formula	space group	system	theory	remark	result
the second intermediate in the aqueous cleavage of the Si-Si bond of Si(OH)3-Si(SiH3)3 (a cluster model of silicon) by HF	-	3 further explicit waters, etchant at 1 mol/L, associative path; at this point: with the bond broken and a new group on the center	B3LYP-D4/C-PCM	-	r(Si–Si_leaving) 4.202 angstrom; new Si–F bond length 1.607 angstrom; angle between the newly formed bond and the leaving-group bond 145 °
4H-SiC	-	complex of interstitial fluorine and silicon-site magnesium (F_i–Mg_Si), 4H polytype, charge +1, spin 1, on the quasi-cubic site of Si, about Cs symmetry, nucleus: F with 1 C at 1.45 Å and 1 Mg at 1.78 Å, part of the defect, 2.53 Å from the atom with the most spin	PBEsol on HSE06 geometries	-	net spin within the atom's Voronoi cell 0.038 electrons
Rh-Al compound RhAl	Pm-3m, No. 221	random distribution of W on the Rh sublattice, 11.8 defects per 100 lattice sites, i.e. 24% of the Rh sublattice	DFT-PBEsol	-	minimum interatomic distance r_min for W-W pairs 2.44 angstrom; minimum interatomic distance r_min for W-Rh pairs 2.91 angstrom; minimum interatomic distance r_min for W-Al pairs 2.50 angstrom; minimum interatomic distance r_min for Rh-Rh pairs 2.89 angstrom; minimum interatomic distance r_min for Rh-Al pairs 2.43 angstrom; minimum interatomic distance r_min for Al-Al pairs 2.70 angstrom
hydroxylated α-Al2O3(0001) with a bridging OH density of 15.3 nm⁻²	-	band of the bend of OH bonded to two Al (mixed with the symmetric Mo-O stretch of O bonded to two Al and Mo; the 3rd highest in wavenumber of 3 such; 2 modes per cell) at the reacting site after the step O-H* + (O)2MoF4* → (O)3MoF3* + HF (earlier: MoF6 binds at O-H and loses F as HF, then the grafted group loses F as HF to another O-H), cell area 1.4 nm²	DFT-PBEsol	not checked against measurements; the product may have lower forms; rough, from few k-points	total in-plane IR intensity per cell (both components added) 170 km/mol
ruthenium silicide (RuSi)	Pm-3m, No. 221	gallium impurity atoms dissolved, rich limits from the elemental reference phases or the onset of spontaneous vacancy formation, neglecting secondary compound phases	DFT-r2SCAN	this method missed its lab check; may not be converged with the cell's size; this route is in doubt	Ru-rich equilibrium activation enthalpy of diffusion via V_Ru, with its most stable site as the zero of energy 7.61 eV; activation energy for Si-vacancy-mediated diffusion at equilibrium under Ru-rich conditions, referenced to the most stable site 2.03 eV; activation energy for Ru-vacancy-mediated diffusion at equilibrium under Si-rich conditions, referenced to the most stable site 6.80 eV; Si-rich equilibrium activation enthalpy of diffusion via V_Si, with its most stable site as the zero of energy 2.30 eV
amorphous oxide of Ga and Zn in the atomic ratio 1:1	-	O atom (bonded to 1 Ga and 3 Zn at 1.84 to 2.26 Å), quenched sample no. 8, free of defects	DFT-r2SCAN	such values missed their lab check; a learned potential made the glass	¹⁷O NMR quadrupolar coupling parameter C_Q 3.16 MHz; asymmetry parameter of the nuclear quadrupole interaction 0.81
pristine Al(111)	-	band of the C-C stretch of CH3 bonded to C (mixed with the C-C stretch of C bonded to three C and Ru; the lower in wavenumber of 2 such; one mode per cell) at the reacting site after the step Ru(dmbd)(CO)3 → Ru(dmbd)(CO)2* + CO* (dmbd = 2,3-dimethylbutadiene), cell area 1.1 nm²	rev-vdW-DF2	the product may have lower forms	mean length of the bonds involved in the stretch 1.502 angstrom
nonpolar o-phase (Pbcn) Hf0.5Zr0.5O2 (011) film with 8 layers of metal ions and vacuum on both sides	-	Miller indices referred to a 4.9 × 5.7 × 5.2 Å cell, alternating Hf and Zr planes, 3 H2O adsorbed per 38 Å² cell on each surface	one-shot HSE06 on r2SCAN+rVV10 orbitals and geometries	not checked against measurements; sensitive to the arrangement of H	IP − IP_bare (each from the bulk valence band edge and averaged over both faces) -1.23 eV
the reaction dmap* → CH3N(CH2)CH2CH(CH3)O* + H* on Al/Cu-terminated θ-CuAl2(101)	-	dmap: 1-dimethylamino-2-propoxide	RPBE//rev-vdW-DF2	-	transition-state energy relative to the adsorbed reactant 1.87 eV
zinc-blende SiGe	F-43m	Ni on Si's site, an ordered alloy, charge -2, spin 1, about C3v symmetry, nucleus: Si with 4 Ge at 2.37 to 2.41 Å, 3.84 Å from the atom with the most spin, mean of 3 alike	DFT-HSE06	the isotropic part lacks core polarization	isotropic hyperfine constant a(²⁹Si) -8.48 MHz; silicon-29 dipolar hyperfine coupling constant (A∥ − A_iso)/2 -1.24 MHz
α-cristobalite SiO2 (101) with silanol number αOH = 4.9 nm⁻² (single silanols)	-	Ru atom (in C7H9O3Ru; bonded to 3 C, and to 2 O of the surface) of the adsorbed product of the step O-Ru(EtCp)* + O3 → O-Ru(EtCpO3)* (earlier: Ru(EtCp)(dmpd) binds at O-H and loses dmpd as Hdmpd; dmpd = 2,4-dimethylpentadienyl), adsorbed at an areal density of 0.61/nm²	r2SCAN+rVV10	the product may have lower forms	shortest Ru-C bond distance 2.07 angstrom; Ru-C bond length (max) 2.14 angstrom; minimum Ru–O bond distance to the substrate 2.03 angstrom; longest Ru–O(surf) bond length 2.42 angstrom; height along the surface normal, measured from the adsorbate-free slab's topmost heavy atom 1.0 angstrom
ScF3 (bulk)	Pm-3m	etch reaction ScF3(s) + 2 NMe3(g) → ScF3(NMe3)2(g)	RPBE//r2SCAN+rVV10	only r2SCAN+rVV10 has a lab check's verdict	overall energy of reaction per atom etched 0.63 eV